Within PBEsol ΔSCF on r²SCAN+rVV10 geometries, a Hf atom (in C6H18HfN3O3; bonded to 3 N and O, and to 2 O of the surface) of the adsorbed product of the step O-Hf(NMe2)3* + O3 → O-Hf(NMe2)2(NMeCH2-OOOH)* (earlier: Hf(NMe2)4 binds at O-H and loses NMe2 as HNMe2) on hydroxylated monoclinic HfO2(-111) surface (2.3 terminal OH/nm², 2.3 bridging OH/nm²) (adsorbate coverage of 0.76 per nm²) (remark: its lab check passed, but had no case like this; its calibration, in a metal, may not carry over; the product may have lower forms; less sure for a transition metal in a compound) is found to have a Hf 4f7/2 core ionization energy (relative to the vacuum level of the surface with no adsorbate, calibrated using one experimental peak) of 20.29 eV.
A Hf atom (in C6H18HfN3; bonded to 3 N, and to 2 O of the surface) of the adsorbed product of the step O-H* + HfCp(NMe2)3 → O-Hf(NMe2)3* + CpH on α-cristobalite SiO2(101) surface with 4.9 single silanol groups per nm² (adsorbate coverage of 0.61 per nm²) was studied in r²SCAN ΔSCF on r²SCAN+rVV10 geometries (remark: its lab check passed, but had no case like this; its calibration, in a metal, may not carry over; the product may have lower forms; less sure for a transition metal in a compound), where its Hf 4f7/2 core ionization energy (relative to the vacuum level of the surface with no adsorbate, calibrated using one experimental peak) equals 21.03 eV.